Q: What does r2SCAN+rVV10 with independent particles and HSE06's gap, at long wavelengths give for HgMoAsPSe2 [P3m1] (gap: HSE06, wavelength: 954, thickness: 500)?
A: The long-wavelength refractive index (IPA) is 3.87 and the Δn(ω→0) in the IPA is 0.696.